DFT results

Within PBEsol on HSE06 geometries, a complex of Hf-site Zr and Hf-site Y (Zr_Hf–Y_Hf) in m-HfO2 (charge +1, spin 1, about C1 symmetry, nucleus: Hf with 7 O at 2.06 to 2.18 Å, 2.17 Å from the atom with the most spin) is found to have a net spin on the atom (in its Voronoi cell) of -0.011 electrons.
Si-site Ag (Ag_Si) in beta-SiC (3C polytype, charge 0, spin 3/2, about Td symmetry, nucleus: Si with 4 C at 1.85 to 1.89 Å, 3.12 Å from the atom with the most spin, mean of 12 alike) was studied in HSE06, where its net spin on the atom (in its Voronoi cell) equals 0.012 electrons, its net s spin on the atom (in its PAW sphere) equals -0.002 electrons, its net p spin on the atom (in its PAW sphere) equals -0.005 electrons and its net d spin on the atom (in its PAW sphere) equals 0.010 electrons.